Relaxed structures from a DFT study of the etch step (*N)2SiF2 + HCl(g) + H2O(g) → (*N)SiClF2 + *NH + H2O(g) (HCl breaking the Si-N back bond, with H2O as the proton's relay; once the site has reacted with 1 HF; the site also has a dative bond to *NH2) on β-Si3N4(0001) with 6.0 NH2 and 6.0 NH per nm²

They can include metastable forms, forms that only their symmetry keeps from distorting, and reference structures, such as a clean host or a free molecule. Many lattices were held, and may come from another functional. Learned potentials proposed many of the starting structures, and made any amorphous part.

A slab (1 Cl, 2 F, 47 H, 68 N, 1 O and 45 Si atoms), relaxed in r2SCAN+rVV10 with the first 60 atoms held:
164
Lattice="13.1581 0 0 -6.5791 11.3953 0 0 0 25" pbc="T T F"
H 10.907 0.976 6
H 6.859 1.361 6
H 1.971 1.461 6
H 4.328 4.775 6
H 0.28 5.159 6
H 8.55 5.26 6
H -2.251 8.573 6
H 6.859 8.958 6
H 1.971 9.058 6
H 4.546 1.866 6.36
H -0.657 2.727 6.36
H 9.269 3.005 6.359
H -2.033 5.664 6.36
H 5.922 6.525 6.36
H 2.689 6.803 6.359
H 4.546 9.463 6.36
H -0.657 10.323 6.36
H -3.89 10.602 6.359
N 8.772 0 7.197
Si 10.487 0.212 7.197
Si 7.731 1.379 7.197
Si 1.52 2.207 7.197
N -0.203 2.392 7.197
N 4.609 2.426 7.197
N 8.752 2.779 7.197
N 2.193 3.798 7.197
Si 3.908 4.011 7.197
Si 1.152 5.177 7.197
Si 8.099 6.006 7.197
N -1.97 6.225 7.197
N 6.376 6.191 7.197
N 2.173 6.577 7.197
N -4.386 7.597 7.197
Si -2.672 7.809 7.197
Si 7.731 8.975 7.197
Si 1.52 9.804 7.197
N -0.203 9.989 7.197
N 4.609 10.023 7.197
N -4.406 10.375 7.197
N 4.386 0 8.649
N 10.985 1.02 8.649
N 1.97 1.372 8.649
N 6.783 1.406 8.649
Si 5.059 1.591 8.649
Si -1.152 2.42 8.649
Si 9.251 3.586 8.649
N -2.193 3.799 8.649
N 4.406 4.818 8.649
N 0.203 5.205 8.649
N 8.549 5.171 8.649
Si -1.52 5.389 8.649
Si 5.427 6.218 8.649
Si 2.672 7.384 8.649
N 4.386 7.597 8.649
N -2.173 8.617 8.649
N 1.97 8.969 8.649
N 6.782 9.003 8.649
Si 5.059 9.188 8.649
Si -1.152 10.017 8.649
Si -3.908 11.183 8.649
Si 10.503 0.194 10.103
Si 7.743 1.372 10.092
N -0.224 2.406 10.096
N 4.622 2.415 10.09
N 8.758 2.778 10.085
N 2.192 3.778 10.119
Si 3.905 3.996 10.098
Si 1.167 5.169 10.095
Si 8.075 6.011 10.098
N -1.956 6.224 10.087
N 6.354 6.192 10.098
N 2.179 6.583 10.089
N 8.77 7.597 10.131
Si -2.667 7.803 10.1
Si 7.745 8.993 10.097
Si 1.506 9.797 10.104
N -0.218 9.988 10.095
N 4.633 10.01 10.103
N -4.387 10.388 10.098
N 2.208 11.385 10.129
Si 1.511 2.181 10.163
N 6.807 1.389 11.539
Si 5.092 1.601 11.548
Si -1.22 2.453 11.49
Si 9.219 3.606 11.532
N 4.375 4.81 11.547
N 0.221 5.18 11.545
N 8.508 5.167 11.545
Si -1.49 5.398 11.535
N 4.388 0.013 11.646
N 11.014 0.998 11.577
N 1.86 1.347 11.643
N 10.928 3.829 11.593
Si 5.401 6.189 11.559
Si 2.668 7.385 11.554
N -2.17 8.597 11.557
N 1.953 8.961 11.555
N 6.805 9.014 11.561
Si 5.081 9.174 11.56
Si -1.169 10.01 11.555
Si -3.912 11.226 11.559
N 4.388 7.597 11.655
N 4.686 2.508 12.924
N 8.747 2.71 12.907
N -1.99 6.24 12.927
N 6.413 6.194 12.937
N 2.181 6.497 12.927
N -0.167 9.998 12.94
N 4.601 10.072 12.943
N -4.351 10.236 12.931
Si 10.435 0.211 13.031
Si 7.709 1.354 13.011
N -0.305 2.589 12.991
Si 3.855 3.994 13.003
Si 1.184 5.116 13.007
Si 8.101 5.963 13.021
Si -2.66 7.799 13.017
Si 7.745 8.861 13.006
Si 1.526 9.782 13.019
H -0.107 0.183 13.07
N 2.162 3.708 13.138
N 8.799 7.531 13.175
N 2.169 11.381 13.151
Si 1.464 2.07 13.371
H -0.423 3.544 13.378
H 4.312 1.868 13.621
H -2.347 5.6 13.634
H 2.935 6.452 13.616
H -3.577 10.177 13.599
H -0.508 10.669 13.629
H -5.282 11.107 13.581
H -0.901 2.078 13.681
H 9.341 2.923 13.699
H 6.051 6.821 13.655
H 4.241 9.437 13.658
O 0.521 0.423 13.772
F 2.733 1.262 14.102
N 6.762 1.295 14.444
N 4.253 4.914 14.418
N 0.153 5.073 14.382
N 8.633 5.122 14.44
N -2.244 8.698 14.426
N 6.767 8.833 14.425
N 2.112 8.97 14.416
N 10.972 1.033 14.462
H 6.096 2.025 14.648
H 5.23 5.073 14.619
H -0.44 5.856 14.609
H 1.831 8.013 14.579
H -1.272 8.92 14.586
H 6.172 9.626 14.621
H 8.134 4.274 14.676
H 11.717 0.622 15.018
F 0.982 2.465 15.046
H 10.258 1.382 15.085
H 0.476 4.544 15.181
H 3.754 4.61 15.245
H 7.201 0.922 15.273
H 8.687 5.723 15.254
H -2.719 8.439 15.28
H 7.29 8.602 15.261
H 2.138 9.508 15.271
H 0.628 1.388 16.089
Cl 0.198 0.515 17.012

A slab (1 Cl, 2 F, 47 H, 68 N, 1 O and 45 Si atoms), relaxed in r2SCAN+rVV10 with the first 60 atoms held:
164
Lattice="13.1581 0 0 -6.5791 11.3953 0 0 0 25" pbc="T T F"
H 10.907 0.976 6
H 6.859 1.361 6
H 1.971 1.461 6
H 4.328 4.775 6
H 0.28 5.159 6
H 8.55 5.26 6
H -2.251 8.573 6
H 6.859 8.958 6
H 1.971 9.058 6
H 4.546 1.866 6.36
H -0.657 2.727 6.36
H 9.269 3.005 6.359
H -2.033 5.664 6.36
H 5.922 6.525 6.36
H 2.689 6.803 6.359
H 4.546 9.463 6.36
H -0.657 10.323 6.36
H -3.89 10.602 6.359
N 8.772 0 7.197
Si 10.487 0.212 7.197
Si 7.731 1.379 7.197
Si 1.52 2.207 7.197
N -0.203 2.392 7.197
N 4.609 2.426 7.197
N 8.752 2.779 7.197
N 2.193 3.798 7.197
Si 3.908 4.011 7.197
Si 1.152 5.177 7.197
Si 8.099 6.006 7.197
N -1.97 6.225 7.197
N 6.376 6.191 7.197
N 2.173 6.577 7.197
N -4.386 7.597 7.197
Si -2.672 7.809 7.197
Si 7.731 8.975 7.197
Si 1.52 9.804 7.197
N -0.203 9.989 7.197
N 4.609 10.023 7.197
N -4.406 10.375 7.197
N 4.386 0 8.649
N 10.985 1.02 8.649
N 1.97 1.372 8.649
N 6.783 1.406 8.649
Si 5.059 1.591 8.649
Si -1.152 2.42 8.649
Si 9.251 3.586 8.649
N -2.193 3.799 8.649
N 4.406 4.818 8.649
N 0.203 5.205 8.649
N 8.549 5.171 8.649
Si -1.52 5.389 8.649
Si 5.427 6.218 8.649
Si 2.672 7.384 8.649
N 4.386 7.597 8.649
N -2.173 8.617 8.649
N 1.97 8.969 8.649
N 6.782 9.003 8.649
Si 5.059 9.188 8.649
Si -1.152 10.017 8.649
Si -3.908 11.183 8.649
Si 10.494 0.194 10.098
Si 7.741 1.374 10.091
Si 1.516 2.187 10.149
N -0.218 2.393 10.089
N 4.614 2.414 10.091
N 8.767 2.774 10.083
N 2.196 3.783 10.113
Si 3.908 4 10.094
Si 1.169 5.171 10.094
Si 8.089 6.013 10.093
N -1.953 6.214 10.096
N 6.368 6.205 10.085
N 2.18 6.587 10.094
N -4.383 7.602 10.124
Si -2.663 7.799 10.102
Si 7.742 8.994 10.101
Si 1.5 9.8 10.101
N -0.224 9.992 10.099
N 4.628 10.011 10.105
N -4.408 10.405 10.111
N 2.201 11.386 10.121
N 6.791 1.38 11.528
Si 5.078 1.595 11.55
Si -1.197 2.42 11.494
Si 9.239 3.591 11.536
N 4.402 4.838 11.517
N 0.229 5.166 11.547
N 8.547 5.16 11.526
Si 5.427 6.213 11.543
N 10.993 0.998 11.568
N 1.893 1.382 11.643
N 10.96 3.802 11.637
Si -1.483 5.386 11.551
Si 2.667 7.395 11.557
N -2.172 8.6 11.554
N 1.956 8.971 11.551
N 6.792 8.988 11.559
Si 5.078 9.184 11.566
Si -1.182 10.014 11.559
Si -3.944 11.22 11.597
N 4.366 0.011 11.67
N 4.388 7.606 11.669
N -0.193 2.416 12.948
N 4.715 2.545 12.918
N 8.725 2.717 12.907
N -1.955 6.249 12.94
N 6.44 6.155 12.913
N 2.152 6.542 12.944
N -0.181 9.984 12.945
Si 10.409 0.243 13.025
Si 7.693 1.358 12.998
Si 3.948 4.066 12.993
Si 1.174 5.146 13.011
Si 8.132 5.944 13.004
Si -2.652 7.803 13.018
Si 7.733 8.831 13.004
Si 1.511 9.782 13.014
N 4.608 10.089 12.976
N -4.446 10.252 12.955
N 2.256 3.814 13.101
N 8.813 7.52 13.139
N 2.149 11.378 13.132
Si 1.658 2.221 13.286
H -0.415 1.561 13.474
H 9.442 2.734 13.63
H -0.485 3.19 13.568
H -2.337 5.616 13.642
H 2.91 6.493 13.628
H 6.109 6.802 13.631
H 4.16 9.453 13.644
H -0.529 10.642 13.642
H 4.433 1.93 13.673
H -3.702 10.245 13.656
H 6.016 10.86 13.81
H -5.591 11.084 13.839
F 2.741 1.175 13.969
O 0.126 0.04 14.236
N 6.75 1.283 14.44
N 0.163 4.995 14.389
N 4.318 4.968 14.418
N 8.693 5.131 14.419
N 6.767 8.598 14.422
N -2.273 8.705 14.434
N 2.122 8.992 14.418
N 10.736 1.14 14.469
H 8.322 4.216 14.627
H 5.286 5.14 14.648
H 1.837 8.041 14.6
H -1.309 8.915 14.644
H 6.175 2.072 14.698
H -0.455 5.745 14.654
H 6.065 9.231 14.768
H 11.626 1.186 14.945
F 1.103 2.402 14.888
H 7.212 0.886 15.247
H 10.01 1.014 15.162
H 0.535 4.47 15.169
H 3.789 4.678 15.231
H 8.72 5.709 15.25
H 7.313 8.277 15.212
H -2.804 8.486 15.266
H 2.139 9.546 15.265
H -6.439 11.183 15.799
Cl 6.581 10.859 17.101

A slab (1 Cl, 2 F, 45 H, 68 N and 45 Si atoms), relaxed in r2SCAN+rVV10 with the first 60 atoms held:
161
Lattice="13.1581 0 0 -6.5791 11.3953 0 0 0 25" pbc="T T F"
H 10.907 0.976 6
H 6.859 1.361 6
H 1.971 1.461 6
H 4.328 4.775 6
H 0.28 5.159 6
H 8.55 5.26 6
H -2.251 8.573 6
H 6.859 8.958 6
H 1.971 9.058 6
H 4.546 1.866 6.36
H -0.657 2.727 6.36
H 9.269 3.005 6.359
H -2.033 5.664 6.36
H 5.922 6.525 6.36
H 2.689 6.803 6.359
H 4.546 9.463 6.36
H -0.657 10.323 6.36
H -3.89 10.602 6.359
N 8.772 0 7.197
Si 10.487 0.212 7.197
Si 7.731 1.379 7.197
Si 1.52 2.207 7.197
N -0.203 2.392 7.197
N 4.609 2.426 7.197
N 8.752 2.779 7.197
N 2.193 3.798 7.197
Si 3.908 4.011 7.197
Si 1.152 5.177 7.197
Si 8.099 6.006 7.197
N -1.97 6.225 7.197
N 6.376 6.191 7.197
N 2.173 6.577 7.197
N -4.386 7.597 7.197
Si -2.672 7.809 7.197
Si 7.731 8.975 7.197
Si 1.52 9.804 7.197
N -0.203 9.989 7.197
N 4.609 10.023 7.197
N -4.406 10.375 7.197
N 4.386 0 8.649
N 10.985 1.02 8.649
N 1.97 1.372 8.649
N 6.783 1.406 8.649
Si 5.059 1.591 8.649
Si -1.152 2.42 8.649
Si 9.251 3.586 8.649
N -2.193 3.799 8.649
N 4.406 4.818 8.649
N 0.203 5.205 8.649
N 8.549 5.171 8.649
Si -1.52 5.389 8.649
Si 5.427 6.218 8.649
Si 2.672 7.384 8.649
N 4.386 7.597 8.649
N -2.173 8.617 8.649
N 1.97 8.969 8.649
N 6.782 9.003 8.649
Si 5.059 9.188 8.649
Si -1.152 10.017 8.649
Si -3.908 11.183 8.649
N 8.792 0.004 10.134
Si 10.513 0.204 10.114
Si 7.747 1.385 10.095
Si 1.515 2.209 10.092
N -0.216 2.394 10.127
N 4.628 2.429 10.084
N 8.777 2.784 10.096
N 2.189 3.797 10.138
Si 3.908 4.006 10.104
Si 1.158 5.187 10.103
Si 8.075 5.999 10.101
N -1.961 6.216 10.086
N 6.347 6.162 10.103
N 2.174 6.59 10.09
N 8.764 7.584 10.109
Si -2.678 7.801 10.098
Si 7.734 8.972 10.098
Si 1.51 9.808 10.101
N -0.215 9.993 10.094
N 4.625 10.015 10.099
N -4.396 10.369 10.096
N 2.01 1.351 11.475
N 6.801 1.412 11.539
Si 5.088 1.596 11.534
N 8.537 5.17 11.547
Si -1.51 5.407 11.547
Si 2.675 7.405 11.544
N -2.2 8.619 11.542
N 1.95 8.969 11.547
N 6.786 8.973 11.537
N 4.401 0.008 11.65
N 11.031 1 11.601
Si -1.151 2.418 11.58
Si 9.247 3.603 11.554
N 4.337 4.817 11.571
N 0.212 5.202 11.559
Si 5.397 6.19 11.567
N 4.387 7.597 11.643
Si 5.082 9.179 11.557
Si -1.17 10.002 11.554
Si -3.897 11.167 11.56
N -2.179 3.801 11.672
H 2.506 2.002 12.075
N 4.588 2.504 12.887
N 8.734 2.721 12.923
N 6.408 6.17 12.944
N -2.047 6.281 12.898
N 2.191 6.532 12.923
N -0.171 9.978 12.938
N 4.576 10.051 12.943
N -4.457 10.336 12.942
Si 10.431 0.19 13.035
Si 7.708 1.356 13.006
Si 3.827 4.027 13.046
Si 1.133 5.213 13.033
Si 8.109 6.009 13.007
Si -2.715 7.848 13.023
Si 7.697 8.957 13.017
Si 1.52 9.781 13.015
N 8.746 7.601 13.118
N 2.153 11.378 13.129
N -0.294 2.534 13.267
N 2.099 3.794 13.301
H 4.385 1.871 13.649
H -0.544 3.51 13.551
H -2.416 5.654 13.613
H 2.935 6.506 13.62
H 6.076 6.851 13.632
H -0.534 10.617 13.643
H 9.353 2.889 13.707
H 4.238 9.407 13.657
H -1.007 2.004 13.841
H -4.427 10.892 13.791
Si 1.34 2.474 14.198
F 2.625 1.501 14.253
N 6.734 1.314 14.429
N 8.686 5.201 14.425
N 0.049 5.261 14.367
H -0.606 6.03 14.404
N 6.706 8.825 14.421
N 2.097 8.982 14.426
N 10.841 1.046 14.477
N 4.296 4.902 14.451
N -2.215 8.51 14.523
H 5.272 5.111 14.605
H 1.776 8.046 14.627
H -1.243 8.786 14.577
H 6.168 2.117 14.665
H 8.214 4.354 14.712
H 6.194 9.662 14.67
H -2.793 9.243 14.913
H 11.609 0.687 15.051
H 10.065 1.313 15.067
H 8.826 5.817 15.217
H 7.25 8.534 15.226
H 7.161 0.908 15.25
H 3.803 4.679 15.304
H 0.419 5.02 15.275
H 2.154 9.546 15.263
Cl 0.488 0.55 15.407
F 1.172 3.183 15.633

A slab (1 Cl, 2 F, 45 H, 68 N and 45 Si atoms), relaxed in r2SCAN+rVV10 with the first 60 atoms held:
161
Lattice="13.1581 0 0 -6.5791 11.3953 0 0 0 25" pbc="T T F"
H 10.907 0.976 6
H 6.859 1.361 6
H 1.971 1.461 6
H 4.328 4.775 6
H 0.28 5.159 6
H 8.55 5.26 6
H -2.251 8.573 6
H 6.859 8.958 6
H 1.971 9.058 6
H 4.546 1.866 6.36
H -0.657 2.727 6.36
H 9.269 3.005 6.359
H -2.033 5.664 6.36
H 5.922 6.525 6.36
H 2.689 6.803 6.359
H 4.546 9.463 6.36
H -0.657 10.323 6.36
H -3.89 10.602 6.359
N 8.772 0 7.197
Si 10.487 0.212 7.197
Si 7.731 1.379 7.197
Si 1.52 2.207 7.197
N -0.203 2.392 7.197
N 4.609 2.426 7.197
N 8.752 2.779 7.197
N 2.193 3.798 7.197
Si 3.908 4.011 7.197
Si 1.152 5.177 7.197
Si 8.099 6.006 7.197
N -1.97 6.225 7.197
N 6.376 6.191 7.197
N 2.173 6.577 7.197
N -4.386 7.597 7.197
Si -2.672 7.809 7.197
Si 7.731 8.975 7.197
Si 1.52 9.804 7.197
N -0.203 9.989 7.197
N 4.609 10.023 7.197
N -4.406 10.375 7.197
N 4.386 0 8.649
N 10.985 1.02 8.649
N 1.97 1.372 8.649
N 6.783 1.406 8.649
Si 5.059 1.591 8.649
Si -1.152 2.42 8.649
Si 9.251 3.586 8.649
N -2.193 3.799 8.649
N 4.406 4.818 8.649
N 0.203 5.205 8.649
N 8.549 5.171 8.649
Si -1.52 5.389 8.649
Si 5.427 6.218 8.649
Si 2.672 7.384 8.649
N 4.386 7.597 8.649
N -2.173 8.617 8.649
N 1.97 8.969 8.649
N 6.782 9.003 8.649
Si 5.059 9.188 8.649
Si -1.152 10.017 8.649
Si -3.908 11.183 8.649
N 8.77 0.001 10.127
Si 10.489 0.199 10.098
Si 7.739 1.394 10.1
Si 1.5 2.213 10.095
N -0.224 2.403 10.089
N 4.631 2.424 10.087
N 8.76 2.796 10.096
Si 3.916 4 10.117
Si 1.158 5.191 10.12
Si 8.084 6.003 10.101
N -1.939 6.214 10.1
N 6.357 6.178 10.094
N 2.18 6.593 10.094
N 8.775 7.59 10.13
Si -2.661 7.795 10.104
Si 7.744 8.983 10.101
Si 1.507 9.807 10.098
N -0.216 9.984 10.092
N 4.62 10.013 10.091
N -4.381 10.37 10.092
N 2.194 3.803 10.18
N 10.98 1.001 11.55
N 1.999 1.334 11.454
Si 5.074 1.579 11.535
Si -1.173 2.407 11.544
Si 2.685 7.414 11.538
N 6.795 1.425 11.553
Si 9.247 3.607 11.557
N -2.19 3.803 11.644
N 4.394 4.806 11.59
N 0.239 5.214 11.607
N 8.536 5.18 11.555
Si -1.496 5.383 11.564
Si 5.416 6.216 11.555
N 4.399 7.611 11.631
N -2.161 8.599 11.556
N 1.958 8.977 11.551
N 6.809 9.036 11.559
Si 5.091 9.198 11.553
Si -1.149 9.998 11.558
Si -3.892 11.179 11.552
N -2.173 11.383 11.654
H 2.167 1.949 12.244
N -0.197 2.444 12.925
N 4.511 2.45 12.888
N 8.753 2.729 12.939
N -2.059 6.243 12.93
N 6.444 6.265 12.909
N 2.239 6.514 12.913
N -0.146 10.002 12.939
N 4.571 10.061 12.933
Si 10.473 0.231 13.02
Si 7.72 1.368 13.016
Si 8.128 6.04 13.005
Si -2.679 7.84 13.023
Si 7.729 8.998 13.034
Si 1.547 9.805 13.017
N -4.423 10.382 12.97
Si 3.974 4.049 13.099
Si 1.152 5.212 13.09
N 8.767 0.003 13.18
H 0.347 1.632 13.176
N -4.38 7.63 13.182
H 4.26 1.812 13.634
H 9.51 2.68 13.622
N 2.267 3.922 13.612
H -2.54 5.615 13.578
H 2.999 6.514 13.591
H 6.101 6.936 13.597
H 4.179 9.425 13.628
H -0.499 10.673 13.623
H -0.591 2.916 13.725
H -3.709 10.386 13.697
H -0.715 5.878 14.305
N 6.708 1.308 14.416
N 8.675 5.201 14.413
N -2.215 8.72 14.431
N 6.718 8.893 14.433
N 2.113 8.966 14.419
N 10.87 1.103 14.461
H 8.383 4.242 14.54
N 4.622 4.861 14.456
H 5.597 5.109 14.503
N 0.127 5.334 14.465
H 6.094 2.09 14.604
H 1.783 8.02 14.555
H -1.233 8.905 14.576
H 6.073 9.658 14.584
H 11.828 1.279 14.726
Si 1.964 3.281 15.144
H 10.337 0.803 15.267
H 7.178 1.014 15.262
H 4.139 4.93 15.337
H 0.573 5.626 15.326
H 8.629 5.727 15.276
H -2.668 8.423 15.286
H 7.229 8.69 15.283
H 2.06 9.498 15.278
F 0.555 2.648 15.502
Cl 3.208 1.742 15.707
F 2.193 4.372 16.294

A slab (1 Cl, 2 F, 45 H, 68 N and 45 Si atoms), relaxed in r2SCAN+rVV10 with the first 60 atoms held:
161
Lattice="13.1581 0 0 -6.5791 11.3953 0 0 0 25" pbc="T T F"
H 10.907 0.976 6
H 6.859 1.361 6
H 1.971 1.461 6
H 4.328 4.775 6
H 0.28 5.159 6
H 8.55 5.26 6
H -2.251 8.573 6
H 6.859 8.958 6
H 1.971 9.058 6
H 4.546 1.866 6.36
H -0.657 2.727 6.36
H 9.269 3.005 6.359
H -2.033 5.664 6.36
H 5.922 6.525 6.36
H 2.689 6.803 6.359
H 4.546 9.463 6.36
H -0.657 10.323 6.36
H -3.89 10.602 6.359
N 8.772 0 7.197
Si 10.487 0.212 7.197
Si 7.731 1.379 7.197
Si 1.52 2.207 7.197
N -0.203 2.392 7.197
N 4.609 2.426 7.197
N 8.752 2.779 7.197
N 2.193 3.798 7.197
Si 3.908 4.011 7.197
Si 1.152 5.177 7.197
Si 8.099 6.006 7.197
N -1.97 6.225 7.197
N 6.376 6.191 7.197
N 2.173 6.577 7.197
N -4.386 7.597 7.197
Si -2.672 7.809 7.197
Si 7.731 8.975 7.197
Si 1.52 9.804 7.197
N -0.203 9.989 7.197
N 4.609 10.023 7.197
N -4.406 10.375 7.197
N 4.386 0 8.649
N 10.985 1.02 8.649
N 1.97 1.372 8.649
N 6.783 1.406 8.649
Si 5.059 1.591 8.649
Si -1.152 2.42 8.649
Si 9.251 3.586 8.649
N -2.193 3.799 8.649
N 4.406 4.818 8.649
N 0.203 5.205 8.649
N 8.549 5.171 8.649
Si -1.52 5.389 8.649
Si 5.427 6.218 8.649
Si 2.672 7.384 8.649
N 4.386 7.597 8.649
N -2.173 8.617 8.649
N 1.97 8.969 8.649
N 6.782 9.003 8.649
Si 5.059 9.188 8.649
Si -1.152 10.017 8.649
Si -3.908 11.183 8.649
N 8.789 0.008 10.147
Si 10.513 0.209 10.118
Si 7.738 1.389 10.103
Si 1.511 2.206 10.094
N -0.217 2.406 10.117
N 4.634 2.425 10.089
N 8.765 2.787 10.096
Si 3.912 3.999 10.112
Si 1.157 5.187 10.11
Si 8.073 5.999 10.103
N -1.958 6.226 10.078
N 6.344 6.159 10.104
N 2.176 6.59 10.089
N 8.766 7.583 10.117
Si -2.675 7.804 10.097
Si 7.738 8.971 10.096
Si 1.515 9.809 10.102
N -0.208 9.987 10.09
N 4.627 10.016 10.097
N -4.386 10.358 10.084
N 2.19 3.795 10.156
N 2.009 1.324 11.455
Si 5.078 1.587 11.545
Si 9.239 3.613 11.546
Si -1.516 5.415 11.534
Si 2.684 7.405 11.538
N -2.18 8.607 11.545
N 6.8 8.994 11.546
Si 5.091 9.171 11.547
Si -3.876 11.157 11.535
N 11.041 1.005 11.602
N 6.801 1.428 11.562
Si -1.163 2.451 11.566
N -2.204 3.825 11.604
N 4.349 4.79 11.594
N 0.209 5.217 11.57
N 8.519 5.174 11.555
Si 5.395 6.178 11.57
N 4.396 7.592 11.629
N 1.962 8.974 11.552
Si -1.154 9.993 11.553
N -2.162 11.389 11.632
H 2.423 1.969 12.12
N 4.466 2.439 12.895
N 8.763 2.722 12.924
N 6.41 6.199 12.943
N -2.057 6.273 12.891
N 2.227 6.512 12.907
N -0.149 9.998 12.937
N 4.57 10.024 12.935
N -4.362 10.288 12.917
Si 10.471 0.184 13.036
Si 7.725 1.37 13.026
Si 8.107 6.013 13.016
Si -2.707 7.846 13.027
Si 7.726 8.967 13.016
Si 1.542 9.796 13.02
Si 3.818 4.013 13.079
Si 1.116 5.243 13.056
N 8.753 7.598 13.149
N 8.767 0.002 13.173
N -0.372 2.668 13.193
N 2.073 3.808 13.385
H -0.704 3.601 13.474
H -2.355 5.651 13.637
H 2.962 6.483 13.615
H 6.073 6.877 13.628
H 4.155 9.381 13.611
H -0.506 10.657 13.628
H 4.231 1.821 13.669
H -1.007 2.062 13.778
H 9.249 3.036 13.756
H -4.244 10.823 13.769
F 1.079 0.952 14.151
Si 1.259 2.55 14.271
N 6.735 1.335 14.429
N 4.334 4.925 14.442
N 8.639 5.181 14.444
N 0.083 5.408 14.41
N 6.747 8.912 14.43
N 2.119 8.971 14.419
N 11.054 0.928 14.495
H 5.321 5.14 14.498
H -0.538 6.201 14.464
N -2.167 8.489 14.523
H -1.2 8.791 14.538
H 6.044 2.048 14.613
H 1.804 8.025 14.588
H 6.07 9.645 14.577
H 8.07 4.405 14.757
H 11.814 0.475 14.986
H -2.739 9.203 14.954
H 10.391 1.309 15.155
H 8.809 5.811 15.22
H 7.125 0.957 15.28
H 3.983 4.55 15.316
H 0.399 5.095 15.315
H 7.243 8.685 15.282
H 2.126 9.515 15.271
Cl 3.016 2.082 15.639
F 0.396 2.982 15.561

A slab (1 Cl, 2 F, 45 H, 68 N and 45 Si atoms), relaxed in r2SCAN+rVV10 with the first 60 atoms held:
161
Lattice="13.1581 0 0 -6.5791 11.3953 0 0 0 25" pbc="T T F"
H 10.907 0.976 6
H 6.859 1.361 6
H 1.971 1.461 6
H 4.328 4.775 6
H 0.28 5.159 6
H 8.55 5.26 6
H -2.251 8.573 6
H 6.859 8.958 6
H 1.971 9.058 6
H 4.546 1.866 6.36
H -0.657 2.727 6.36
H 9.269 3.005 6.359
H -2.033 5.664 6.36
H 5.922 6.525 6.36
H 2.689 6.803 6.359
H 4.546 9.463 6.36
H -0.657 10.323 6.36
H -3.89 10.602 6.359
N 8.772 0 7.197
Si 10.487 0.212 7.197
Si 7.731 1.379 7.197
Si 1.52 2.207 7.197
N -0.203 2.392 7.197
N 4.609 2.426 7.197
N 8.752 2.779 7.197
N 2.193 3.798 7.197
Si 3.908 4.011 7.197
Si 1.152 5.177 7.197
Si 8.099 6.006 7.197
N -1.97 6.225 7.197
N 6.376 6.191 7.197
N 2.173 6.577 7.197
N -4.386 7.597 7.197
Si -2.672 7.809 7.197
Si 7.731 8.975 7.197
Si 1.52 9.804 7.197
N -0.203 9.989 7.197
N 4.609 10.023 7.197
N -4.406 10.375 7.197
N 4.386 0 8.649
N 10.985 1.02 8.649
N 1.97 1.372 8.649
N 6.783 1.406 8.649
Si 5.059 1.591 8.649
Si -1.152 2.42 8.649
Si 9.251 3.586 8.649
N -2.193 3.799 8.649
N 4.406 4.818 8.649
N 0.203 5.205 8.649
N 8.549 5.171 8.649
Si -1.52 5.389 8.649
Si 5.427 6.218 8.649
Si 2.672 7.384 8.649
N 4.386 7.597 8.649
N -2.173 8.617 8.649
N 1.97 8.969 8.649
N 6.782 9.003 8.649
Si 5.059 9.188 8.649
Si -1.152 10.017 8.649
Si -3.908 11.183 8.649
N 8.789 0.008 10.15
Si 10.514 0.208 10.119
Si 7.736 1.389 10.105
Si 1.51 2.208 10.09
N -0.218 2.409 10.115
N 4.632 2.421 10.092
N 8.763 2.786 10.094
Si 3.912 3.997 10.112
Si 1.157 5.188 10.11
Si 8.074 5.997 10.104
N -1.96 6.221 10.079
N 6.346 6.159 10.103
N 2.176 6.591 10.089
N 8.768 7.583 10.128
Si -2.671 7.801 10.098
Si 7.741 8.974 10.098
Si 1.515 9.809 10.102
N -0.209 9.99 10.091
N 4.628 10.015 10.098
N -4.387 10.36 10.078
N 2.189 3.797 10.156
N 2 1.319 11.443
Si 9.241 3.607 11.544
Si -1.517 5.407 11.535
Si 2.685 7.405 11.537
N -2.164 8.595 11.548
Si 5.094 9.169 11.546
Si -3.888 11.156 11.535
N 11.044 0.999 11.605
N 6.795 1.429 11.564
Si 5.068 1.583 11.552
Si -1.156 2.443 11.569
N -2.202 3.816 11.608
N 4.354 4.787 11.594
N 0.209 5.219 11.57
N 8.518 5.168 11.556
Si 5.396 6.177 11.568
N 4.398 7.59 11.625
N 1.962 8.973 11.552
N 6.805 9.002 11.552
Si -1.153 9.994 11.555
N -2.171 11.383 11.643
H 2.358 1.956 12.145
N 4.46 2.435 12.905
N 8.768 2.712 12.922
N 6.414 6.209 12.937
N -2.072 6.258 12.893
N 2.229 6.513 12.906
N -0.149 9.993 12.937
N 4.568 10.016 12.933
N -4.37 10.276 12.9
Si 10.473 0.175 13.037
Si 7.722 1.363 13.026
Si 8.107 6.003 13.02
Si -2.703 7.841 13.017
Si 7.728 8.96 13.023
Si 1.542 9.792 13.022
Si 3.823 4.016 13.081
Si 1.119 5.244 13.054
N -0.357 2.653 13.191
N 8.76 7.585 13.189
N 2.189 11.392 13.178
N 2.079 3.817 13.389
H -0.694 3.583 13.478
H -2.42 5.626 13.611
H 2.971 6.474 13.607
H 6.08 6.893 13.619
H 4.156 9.372 13.611
H -0.515 10.642 13.633
H 4.214 1.817 13.676
H 9.352 2.928 13.721
H -3.799 10.46 13.718
H -0.983 2.047 13.778
F 1.191 0.977 14.152
Si 1.288 2.567 14.302
N 6.733 1.33 14.428
N 4.345 4.94 14.434
N 8.637 5.15 14.437
N 0.077 5.406 14.401
H -0.563 6.186 14.422
N -2.215 8.673 14.438
N 6.727 8.885 14.427
N 2.117 8.966 14.421
N 11.054 0.913 14.5
H 5.332 5.155 14.481
H 6.037 2.039 14.612
H 1.812 8.016 14.584
H -1.239 8.871 14.596
H 6.065 9.634 14.564
H 8.136 4.299 14.661
H 11.835 0.473 14.972
H 10.389 1.256 15.179
H 7.115 0.945 15.279
H 4.005 4.56 15.311
H 0.394 5.123 15.315
H 8.672 5.745 15.256
H -2.707 8.451 15.292
H 7.234 8.691 15.281
H 2.126 9.507 15.275
F 0.369 2.979 15.561
Cl 3.02 2.208 15.72
